At the r2SCAN+rVV10 level, a shorted FeCAP made of (001)-oriented Pca21 Hf₀.₅Zr₀.₅O₂ and Al(111) electrodes (8 cation planes thick, ordered alloy, fcc Al strained to fit the film, abrupt single-domain model, polarization counted from cubic fluorite, at the interface that the polarization points away from) (remark: not checked against measurements; the electrode is strained by up to 6.9%) shows an out-of-plane separation Δz between the film's outermost cations and the electrode's terminating plane of 3.12 Å, an electrode rumpling (first atomic layer) of 0.22 Å, an areal charge density σ of the nearer electrode half from Bader analysis of 3.82 e/nm², a mean QTAIM charge of the outermost O atoms in the film of -1.47 e and a maximum height of the film's O atoms above its outermost cation plane of 1.23 Å.

According to r2SCAN+rVV10, the short-circuited ZrN(111)/wz-Al₀.₆₇Sc₀.₃₃N(0001)/ZrN(111) heterostructure with each electrode terminated by its Zr plane (single-domain film 8 cation planes thick, atomically sharp contacts, less abundant cation ordered in zigzag chains, rock-salt ZrN strained to match the film, interface at the head of the polarization vector) (remark: not checked against measurements) has an out-of-plane separation Δz between the film's outermost cations and the electrode's terminating plane of 2.38 Å, an electrode rumpling (first atomic layer) of 0.02 Å, an areal charge density σ of the nearer electrode half from Bader analysis of 4.05 e/nm², a mean QTAIM charge of the outermost N atoms in the film of -2.25 e and a maximum height of the film's N atoms above its outermost cation plane of -0.43 Å.

According to r2SCAN+rVV10, a shorted capacitor of wurtzite AlN (0001) between SrO-ended SrVO3(001) electrodes (8 cation planes thick, cubic perovskite SrVO3 strained to fit the film, single domain, at the interface that the polarization points away from) (remark: not checked against measurements; an electrode reconstructed; an interface reacted) has an out-of-plane separation Δz between the film's outermost cations and the electrode's terminating plane of 2.70 Å, an electrode rumpling (first atomic layer) of 2.88 Å, an areal charge density σ of the nearer electrode half from Bader analysis of 2.30 e/nm², a mean QTAIM charge of the outermost N atoms in the film of -2.19 e and a maximum height of the film's N atoms above its outermost cation plane of 3.07 Å.

According to r2SCAN+rVV10, a shorted FeCAP made of (001)-oriented Pca21 Hf₀.₅Zr₀.₅O₂ and W(110) electrodes (8 cation planes thick, ordered alloy, bcc W strained to fit the film, abrupt single-domain model, polarization counted from cubic fluorite, with 1/2 O removed and 1/2 N added for each outermost cation at its top interface, polarized toward the top interface, at the interface that the polarization points away from) (remark: not checked against measurements) has an out-of-plane separation Δz between the film's outermost cations and the electrode's terminating plane of 2.78 Å, an electrode rumpling (first atomic layer) of 0.24 Å, an areal charge density σ of the nearer electrode half from Bader analysis of 3.11 e/nm², a mean QTAIM charge of the outermost O atoms in the film of -1.26 e and a maximum height of the film's O atoms above its outermost cation plane of 1.47 Å.

According to r2SCAN+rVV10, a short-circuited Fe(001)/BaTiO₃(001)/Fe(001) capacitor with a tetragonal P4mm film (17 cation planes thick, ending in BaO, bcc Fe strained to fit the film, abrupt single-domain model, at the interface that the polarization points away from) (remark: not checked against measurements) has an out-of-plane separation Δz between the film's outermost cations and the electrode's terminating plane of 2.50 Å, an electrode rumpling (first atomic layer) of 0.54 Å, an areal charge density σ of the nearer electrode half from Bader analysis of 1.28 e/nm², a mean magnetic moment in the electrode's first plane of 2.98 μB, a mean QTAIM charge of the outermost O atoms in the film of -1.33 e and a maximum height of the film's O atoms above its outermost cation plane of 0.30 Å.

According to r2SCAN+rVV10, a short-circuited TiN(111)/ZrO₂(001)/TiN(111) capacitor with a polar Pca2_1 film and Ti-terminated electrodes (8 cation planes thick, rock-salt TiN strained to fit the film, abrupt single-domain model, polarization counted from cubic fluorite, at the interface that the polarization points away from) (remark: not checked against measurements) has an out-of-plane separation Δz between the film's outermost cations and the electrode's terminating plane of 2.77 Å, an electrode rumpling (first atomic layer) of 0.17 Å, an areal charge density σ of the nearer electrode half from Bader analysis of 5.90 e/nm², a mean QTAIM charge of the outermost O atoms in the film of -1.41 e and a maximum height of the film's O atoms above its outermost cation plane of 1.64 Å.

At the r2SCAN+rVV10 level, a wurtzite-phase Al₀.₆₇Sc₀.₃₃N (0001) layer between two grounded B-terminated TiB₂ (0001) contacts (8 cation planes thick, ordered alloy with zigzag chains of the rarer cation, AlB2-type TiB2 strained to fit the film, abrupt single-domain model, at the interface that the polarization points toward) (remark: not checked against measurements; the electrode is strained by up to 6.8%; an electrode reconstructed) shows an out-of-plane separation Δz between the film's outermost cations and the electrode's terminating plane of 2.22 Å, an electrode rumpling (first atomic layer) of 0.02 Å, an areal charge density σ of the nearer electrode half from Bader analysis of -5.53 e/nm², a mean QTAIM charge of the outermost N atoms in the film of -2.19 e and a maximum height of the film's N atoms above its outermost cation plane of -0.58 Å.

According to r2SCAN+rVV10, an MFM capacitor of tetragonal (P4mm) BaTiO₃ (001) with its Ru-terminated RuAl(001) top and bottom electrodes shorted (16 cation planes thick, ending in TiO2 below and BaO above, CsCl-type RuAl strained to fit the film, abrupt single-domain model, polarized away from the top interface, at the interface that the polarization points toward) (remark: not checked against measurements; the electrode is strained by up to 5.9%) has an out-of-plane separation Δz between the film's outermost cations and the electrode's terminating plane of 1.92 Å, an electrode rumpling (first atomic layer) of 0.00 Å, an areal charge density σ of the nearer electrode half from Bader analysis of 0.80 e/nm², a mean QTAIM charge of the outermost O atoms in the film of -1.20 e and a maximum height of the film's O atoms above its outermost cation plane of -0.14 Å.

At the r2SCAN+rVV10 level, tetragonal (P4mm) BaTiO₃(001) sandwiched between RuO₂-terminated SrRuO₃(001) electrodes under short-circuit conditions (17 cation planes thick, ending in BaO, cubic perovskite SrRuO3 strained to fit the film, abrupt single-domain model, with La in place of all the outermost cations at its top interface, polarized away from the top interface, at the interface that the polarization points toward) (remark: not checked against measurements) shows an out-of-plane separation Δz between the film's outermost cations and the electrode's terminating plane of 1.95 Å, an electrode rumpling (first atomic layer) of 0.01 Å, an areal charge density σ of the nearer electrode half from Bader analysis of -2.26 e/nm², a mean QTAIM charge of the outermost O atoms in the film of -1.19 e and a maximum height of the film's O atoms above its outermost cation plane of -0.14 Å.

According to r2SCAN+rVV10, a shorted FeCAP made of (111)-oriented Pca21 Hf₀.₅Zr₀.₅O₂ and Ru(0001) electrodes (6 cation planes thick, ordered alloy, hcp Ru strained to fit the film, abrupt single-domain model, polarization counted from cubic fluorite, with 1/2 O removed and 1/2 F added for each outermost cation at its top interface, polarized toward the top interface, at the interface that the polarization points toward) (remark: not checked against measurements) has an out-of-plane separation Δz between the film's outermost cations and the electrode's terminating plane of 2.71 Å, an electrode rumpling (first atomic layer) of 0.12 Å, an areal charge density σ of the nearer electrode half from Bader analysis of -2.31 e/nm², a mean QTAIM charge of the outermost F atoms in the film of -0.82 e, a mean QTAIM charge of the outermost O atoms in the film of -1.25 e and a maximum height of the film's F atoms above its outermost cation plane of 0.23 Å.

According to r2SCAN+rVV10, a short-circuited Pt(001)/PbTiO₃(001)/Pt(001) capacitor with a tetragonal P4mm film (17 cation planes thick, ending in PbO, fcc Pt strained to fit the film, abrupt single-domain model, with La in place of all the outermost cations at its top interface, polarized toward the top interface, at the interface that the polarization points toward) (remark: not checked against measurements) has an out-of-plane separation Δz between the film's outermost cations and the electrode's terminating plane of 2.37 Å, an electrode rumpling (first atomic layer) of 0.05 Å, an areal charge density σ of the nearer electrode half from Bader analysis of -4.77 e/nm², a mean QTAIM charge of the outermost O atoms in the film of -1.23 e and a maximum height of the film's O atoms above its outermost cation plane of -0.46 Å.

At the r2SCAN+rVV10 level, ferroelectric orthorhombic (Pca2_1) Hf₀.₅Zr₀.₅O₂(111) sandwiched between short-circuited Ir(111) electrodes (8 cation planes thick, ordered alloy, fcc Ir strained to fit the film, abrupt single-domain model, polarization counted from cubic fluorite, at the interface that the polarization points toward) (remark: not checked against measurements) shows an out-of-plane separation Δz between the film's outermost cations and the electrode's terminating plane of 2.77 Å, an electrode rumpling (first atomic layer) of 0.18 Å, an areal charge density σ of the nearer electrode half from Bader analysis of -1.37 e/nm², a mean QTAIM charge of the outermost O atoms in the film of -1.24 e and a maximum height of the film's O atoms above its outermost cation plane of 0.78 Å.

According to r2SCAN+rVV10, a short-circuited Rh(001)/BaTiO₃(001)/Rh(001) capacitor with a tetragonal P4mm film (17 cation planes thick, ending in BaO, fcc Rh strained to fit the film, abrupt single-domain model, at the interface that the polarization points away from) (remark: not checked against measurements) has an out-of-plane separation Δz between the film's outermost cations and the electrode's terminating plane of 2.62 Å, an electrode rumpling (first atomic layer) of 0.32 Å, an areal charge density σ of the nearer electrode half from Bader analysis of 0.37 e/nm², a mean QTAIM charge of the outermost O atoms in the film of -1.21 e and a maximum height of the film's O atoms above its outermost cation plane of 0.38 Å.

At the r2SCAN+rVV10 level, a shorted FeCAP made of (001)-oriented Pca21 HfO₂ and V(110) electrodes (8 cation planes thick, bcc V strained to fit the film, abrupt single-domain model, polarization counted from cubic fluorite, at the interface that the polarization points toward) (remark: not checked against measurements) shows an out-of-plane separation Δz between the film's outermost cations and the electrode's terminating plane of 2.45 Å, an electrode rumpling (first atomic layer) of 0.47 Å, an areal charge density σ of the nearer electrode half from Bader analysis of 3.15 e/nm², a mean QTAIM charge of the outermost O atoms in the film of -1.35 e and a maximum height of the film's O atoms above its outermost cation plane of 1.12 Å.

According to r2SCAN+rVV10, the short-circuited TaC(111)/wz-AlN(0001)/TaC(111) heterostructure with each electrode terminated by its C plane (8 cation planes thick, rock-salt TaC strained to fit the film, abrupt single-domain model, at the interface that the polarization points toward) (remark: not checked against measurements) has an out-of-plane separation Δz between the film's outermost cations and the electrode's terminating plane of 1.99 Å, an electrode rumpling (first atomic layer) of 0.00 Å, an areal charge density σ of the nearer electrode half from Bader analysis of -7.26 e/nm², a mean QTAIM charge of the outermost N atoms in the film of -2.38 e and a maximum height of the film's N atoms above its outermost cation plane of -0.61 Å.

At the r2SCAN+rVV10 level, a wurtzite-phase GaN (0001) layer between two grounded Ti-terminated TiB₂ (0001) contacts (8 cation planes thick, AlB2-type TiB2 strained to fit the film, abrupt single-domain model, at the interface that the polarization points away from) (remark: not checked against measurements; the electrode is strained by up to 5.2%) shows an out-of-plane separation Δz between the film's outermost cations and the electrode's terminating plane of 2.62 Å, an electrode rumpling (first atomic layer) of 0.00 Å, an areal charge density σ of the nearer electrode half from Bader analysis of 5.35 e/nm², a mean QTAIM charge of the outermost N atoms in the film of -1.67 e and a maximum height of the film's N atoms above its outermost cation plane of 0.63 Å.

According to r2SCAN+rVV10, a shorted capacitor of tetragonal (P4mm) BaTiO3 (001) between Pt(001) electrodes (17 cation planes thick, ending in TiO2, at -2% biaxial strain, fcc Pt strained to fit the film, abrupt single-domain model, at the interface that the polarization points toward) (remark: not checked against measurements) has an out-of-plane separation Δz between the film's outermost cations and the electrode's terminating plane of 2.00 Å, an electrode rumpling (first atomic layer) of 0.00 Å, an areal charge density σ of the nearer electrode half from Bader analysis of -0.72 e/nm², a mean QTAIM charge of the outermost O atoms in the film of -1.16 e and a maximum height of the film's O atoms above its outermost cation plane of -0.20 Å.

At the r2SCAN+rVV10 level, a short-circuited Cu(001)/PbZr₀.₅Ti₀.₅O₃(001)/Cu(001) capacitor with a tetragonal P4mm film (17 cation planes thick, ending in PbO, ordered alloy, fcc Cu strained to fit the film, single domain, at the interface that the polarization points away from) (remark: not checked against measurements; an interface reacted) shows an out-of-plane separation Δz between the film's outermost cations and the electrode's terminating plane of 2.51 Å, an electrode rumpling (first atomic layer) of 0.28 Å, an areal charge density σ of the nearer electrode half from Bader analysis of 2.94 e/nm², a mean QTAIM charge of the outermost O atoms in the film of -1.20 e and a maximum height of the film's O atoms above its outermost cation plane of 1.45 Å.

At the r2SCAN+rVV10 level, a shorted capacitor of polar (Pca21) Hf0.5Zr0.5O2 (001) between Mo(110) electrodes (8 cation planes thick, ordered alloy, bcc Mo strained to fit the film, abrupt single-domain model, polarization counted from cubic fluorite, with 1/2 F added for each outermost cation at its top interface, polarized toward the top interface, at the interface that the polarization points toward) (remark: not checked against measurements) shows an out-of-plane separation Δz between the film's outermost cations and the electrode's terminating plane of 2.73 Å, an electrode rumpling (first atomic layer) of 0.32 Å, an areal charge density σ of the nearer electrode half from Bader analysis of 1.86 e/nm², a mean QTAIM charge of the outermost F atoms in the film of -0.81 e, a mean QTAIM charge of the outermost O atoms in the film of -1.26 e and a maximum height of the film's F atoms above its outermost cation plane of 0.20 Å.

At the r2SCAN+rVV10 level, tetragonal (P4mm) PbTiO₃(001) sandwiched between RuO₂-terminated SrRuO₃(001) electrodes under short-circuit conditions (9 cation planes thick, ending in PbO, cubic perovskite SrRuO3 strained to fit the film, abrupt single-domain model, at the interface that the polarization points toward) (remark: not checked against measurements) shows an out-of-plane separation Δz between the film's outermost cations and the electrode's terminating plane of 1.90 Å, an electrode rumpling (first atomic layer) of 0.04 Å, an areal charge density σ of the nearer electrode half from Bader analysis of -1.84 e/nm², a mean QTAIM charge of the outermost O atoms in the film of -1.17 e and a maximum height of the film's O atoms above its outermost cation plane of -0.13 Å.

At the r2SCAN+rVV10 level, a shorted capacitor of polar (Pca21) Hf0.5Zr0.5O2 (001) between Cu(001) electrodes (8 cation planes thick, ordered alloy, fcc Cu strained to fit the film, abrupt single-domain model, polarization counted from cubic fluorite, at the interface that the polarization points away from) (remark: not checked against measurements) shows an out-of-plane separation Δz between the film's outermost cations and the electrode's terminating plane of 2.74 Å, an electrode rumpling (first atomic layer) of 0.02 Å, an areal charge density σ of the nearer electrode half from Bader analysis of 2.32 e/nm², a mean QTAIM charge of the outermost O atoms in the film of -1.24 e and a maximum height of the film's O atoms above its outermost cation plane of 1.26 Å.

At the r2SCAN+rVV10 level, tetragonal (P4mm) BaTiO₃(001) sandwiched between LaO-terminated LaNiO₃(001) electrodes under short-circuit conditions (17 cation planes thick, ending in TiO2, cubic perovskite LaNiO3 strained to fit the film, abrupt single-domain model, at the interface that the polarization points away from) (remark: not checked against measurements) shows an out-of-plane separation Δz between the film's outermost cations and the electrode's terminating plane of 1.97 Å, an electrode rumpling (first atomic layer) of 0.14 Å, an areal charge density σ of the nearer electrode half from Bader analysis of 1.54 e/nm², a mean QTAIM charge of the outermost O atoms in the film of -1.31 e and a maximum height of the film's O atoms above its outermost cation plane of 0.10 Å.

According to r2SCAN+rVV10, a shorted capacitor of tetragonal (P42/nmc) HfO2 (100) between Ti-ended TiN(111) electrodes (8 cation planes thick, clamped to the polar phase's lattice, pseudocubic indices, fourfold axis in the plane along the polar phase's long axis, rock-salt TiN strained to fit the film, abrupt single-domain model, at the narrower of its two interfaces) (remark: not checked against measurements) has an out-of-plane separation Δz between the film's outermost cations and the electrode's terminating plane of 2.64 Å, an electrode rumpling (first atomic layer) of 0.25 Å, an areal charge density σ of the nearer electrode half from Bader analysis of 6.05 e/nm², a mean QTAIM charge of the outermost O atoms in the film of -1.41 e and a maximum height of the film's O atoms above its outermost cation plane of 1.50 Å.

At the r2SCAN+rVV10 level, a shorted FeCAP made of (001)-oriented Pca21 Hf₀.₅Zr₀.₅O₂ and Ag(111) electrodes (8 cation planes thick, ordered alloy, fcc Ag strained to fit the film, abrupt single-domain model, polarization counted from cubic fluorite, at the interface that the polarization points toward) (remark: not checked against measurements) shows an out-of-plane separation Δz between the film's outermost cations and the electrode's terminating plane of 2.70 Å, an electrode rumpling (first atomic layer) of 0.24 Å, an areal charge density σ of the nearer electrode half from Bader analysis of -1.83 e/nm², a mean QTAIM charge of the outermost O atoms in the film of -1.28 e and a maximum height of the film's O atoms above its outermost cation plane of 0.31 Å.

According to r2SCAN+rVV10, the Pt(111)/w-Al₀.₆₇Sc₀.₃₃N(0001)/Pt(111) capacitor in short circuit (8 cation planes thick, ordered alloy with zigzag chains of the rarer cation, fcc Pt strained to fit the film, abrupt single-domain model, with Si in place of all the outermost cations at its top interface, polarized away from the top interface, at the interface that the polarization points toward) (remark: not checked against measurements) has an out-of-plane separation Δz between the film's outermost cations and the electrode's terminating plane of 2.41 Å, an electrode rumpling (first atomic layer) of 0.09 Å, an areal charge density σ of the nearer electrode half from Bader analysis of -5.27 e/nm², a mean QTAIM charge of the outermost N atoms in the film of -2.18 e and a maximum height of the film's N atoms above its outermost cation plane of -0.45 Å.

According to r2SCAN+rVV10, a short-circuited WN(0001)/HfO₂(111)/WN(0001) capacitor with a polar Pca2_1 film and N-terminated electrodes (6 cation planes thick, NiAs-type WN strained to fit the film, abrupt single-domain model, polarization counted from cubic fluorite, at the interface that the polarization points toward) (remark: not checked against measurements; the electrode is strained by up to 5.0%; an electrode reconstructed) has an out-of-plane separation Δz between the film's outermost cations and the electrode's terminating plane of 2.11 Å, an electrode rumpling (first atomic layer) of 0.28 Å, an areal charge density σ of the nearer electrode half from Bader analysis of -3.88 e/nm², a mean QTAIM charge of the outermost O atoms in the film of -1.07 e and a maximum height of the film's O atoms above its outermost cation plane of 0.88 Å.

At the r2SCAN+rVV10 level, (001)-oriented m-ZrO₂ (P21/c) between two ruthenium (0001) electrodes shorted to each other (8 cation planes thick, clamped to the polar phase's lattice, twofold axis a along the polar phase's long axis, hcp Ru strained to fit the film, abrupt single-domain model, at the wider of its two interfaces) (remark: not checked against measurements; the electrode is strained by up to 5.5%) shows an out-of-plane separation Δz between the film's outermost cations and the electrode's terminating plane of 2.80 Å, an electrode rumpling (first atomic layer) of 0.25 Å, an areal charge density σ of the nearer electrode half from Bader analysis of 0.57 e/nm², a mean QTAIM charge of the outermost O atoms in the film of -1.23 e and a maximum height of the film's O atoms above its outermost cation plane of 1.08 Å.

At the r2SCAN+rVV10 level, a short-circuited Ir(001)/BaTiO₃(001)/Ir(001) capacitor with a tetragonal P4mm film (17 cation planes thick, ending in BaO, fcc Ir strained to fit the film, abrupt single-domain model, at the interface that the polarization points away from) (remark: not checked against measurements) shows an out-of-plane separation Δz between the film's outermost cations and the electrode's terminating plane of 2.71 Å, an electrode rumpling (first atomic layer) of 0.27 Å, an areal charge density σ of the nearer electrode half from Bader analysis of 0.36 e/nm², a mean QTAIM charge of the outermost O atoms in the film of -1.18 e and a maximum height of the film's O atoms above its outermost cation plane of 0.52 Å.

At the r2SCAN+rVV10 level, a shorted capacitor of tetragonal (P4mm) PbTiO3 (001) between Rh-ended RhAl(001) electrodes (16 cation planes thick, ending in TiO2 below and PbO above, CsCl-type RhAl strained to fit the film, abrupt single-domain model, polarized toward the top interface, at the interface that the polarization points toward) (remark: not checked against measurements; the electrode is strained by up to 7.8%) shows an out-of-plane separation Δz between the film's outermost cations and the electrode's terminating plane of 2.61 Å, an electrode rumpling (first atomic layer) of 0.07 Å, an areal charge density σ of the nearer electrode half from Bader analysis of -1.71 e/nm², a mean QTAIM charge of the outermost O atoms in the film of -1.16 e and a maximum height of the film's O atoms above its outermost cation plane of -0.44 Å.

According to r2SCAN+rVV10, a shorted capacitor of tetragonal (P4mm) BaTiO3 (001) between Cr(001) electrodes (17 cation planes thick, ending in TiO2, bcc Cr strained to fit the film, abrupt single-domain model, at the interface that the polarization points toward) (remark: not checked against measurements) has an out-of-plane separation Δz between the film's outermost cations and the electrode's terminating plane of 1.82 Å, an electrode rumpling (first atomic layer) of 0.00 Å, an areal charge density σ of the nearer electrode half from Bader analysis of 2.84 e/nm², a mean QTAIM charge of the outermost O atoms in the film of -1.26 e and a maximum height of the film's O atoms above its outermost cation plane of -0.06 Å.

According to r2SCAN+rVV10, a shorted capacitor of polar (Pca21) HfO2 (001) between Re(0001) electrodes (8 cation planes thick, hcp Re strained to fit the film, abrupt single-domain model, polarization counted from cubic fluorite, at the interface that the polarization points toward) (remark: not checked against measurements; the electrode is strained by up to 5.3%) has an out-of-plane separation Δz between the film's outermost cations and the electrode's terminating plane of 2.54 Å, an electrode rumpling (first atomic layer) of 0.08 Å, an areal charge density σ of the nearer electrode half from Bader analysis of -1.23 e/nm², a mean QTAIM charge of the outermost O atoms in the film of -1.23 e and a maximum height of the film's O atoms above its outermost cation plane of 0.36 Å.

At the r2SCAN+rVV10 level, the Au(111)/w-Al₀.₆₇Sc₀.₃₃N(0001)/Au(111) capacitor in short circuit (8 cation planes thick, ordered alloy with zigzag chains of the rarer cation, fcc Au strained to fit the film, abrupt single-domain model, at the interface that the polarization points away from) (remark: not checked against measurements; an electrode reconstructed) shows an out-of-plane separation Δz between the film's outermost cations and the electrode's terminating plane of 2.74 Å, an electrode rumpling (first atomic layer) of 0.42 Å, an areal charge density σ of the nearer electrode half from Bader analysis of 1.01 e/nm², a mean QTAIM charge of the outermost N atoms in the film of -1.90 e and a maximum height of the film's N atoms above its outermost cation plane of 0.56 Å.